{"compound": "Y3Ni2IrIn3", "space_group": "P-62m, no. 189", "system": "193Ir Mössbauer parameters", "method": "r2SCAN", "δIS (Ir, rel. to Ir metal) [mm/s]": 0.53}